Computed values

Crystal; Space group; System; Theory; Remark; Result
monoclinic Ge3Sc2Se3Te3; No. 12; ε = +1.6% along [001], all other strain components zero; DFT-PBE; -; "⟨dNN⟩ 2.798 angstrom; minimum first-shell distance around Sc 2.738 angstrom; longest center-to-vertex distance in the Sc coordination polyhedron 3.073 angstrom"
CuPt-ordered GaP0.5As0.5; -; +2.4% uniaxial strain parallel to [0001]; DFT-PBE; -; average lateral strain -0.379 %
trigonal ordered Ge0.25Si0.75; No. 156; -; GFN1-xTB (tight binding); -; volume per atom 22.6 Å³ per atom
trigonal CGe3; No. 156; (0001)-plane biaxial strain: -0.8%; DFT-PBE; -; volume per atom 17.5 Å³ per atom
Ta3Nb4VN8; Cm; -; DFT-PBEsol; -; heat of formation -1.32 eV atom⁻¹
Ba2FeNbO6; P4/mmm; started as Amm2; SCAN; doubtful: it includes the strain energy of another functional's geometry; heat of formation -2.90 eV atom⁻¹
tetragonal Al2HfMgO6; No. 123; under an applied pressure of 6 GPa; mBJ; doubtful; CBM effective mass 0.84 m0
tetragonal Bi2CoIrO6; No. 99; -; MACE-MPA-0 (machine-learned potential); "doubtful: it relaxed to a cell whose proportions differ from the given one's by over 8%; without LO-TO splitting"; highest Γ-point phonon frequency 653 1/cm
YInN2; P3m1; -; revTPSS; doubtful; hole effective mass (harmonic mean over directions) 0.450 m0
trigonal Cu2Ni6PdSn3; No. 164; -; PET-OMat-S (machine-learned potential); -; heat of formation -0.17 eV atom⁻¹
trigonal GeSi5; No. 156; -; PET-MAD-S 1.6 (machine-learned potential); -; C44 47.63 GPa
tetragonal BaO6SrZr2; No. 123; -; DFT-PBE; doubtful; hole effective mass (harmonic mean over directions) 1.167 m0
trigonal O6ScV2Y; No. 164; spin-polarized, FM; DFT-PBE; -; magnetic moment per atom 0.32 μB/atom
ZrTi2SnO8; Imm2; -; WC; -; volume per atom 11.5 Å³ per atom
B2 CoHf; Pm-3m; -; DFT-PBE; not the ground state; calculated energy band gap 0.00 eV
tetragonal Na3O4V; No. 121; -; DFT-r2SCAN; -; "frequency of the lowest Γ-point optical mode (negative values denote imaginary frequencies) 136.5 1/cm; orientationally averaged electronic relative permittivity εr,∞ 2.564; static refractive index n(0) averaged over directions 1.601; birefringence Δn (ne − no) -0.001"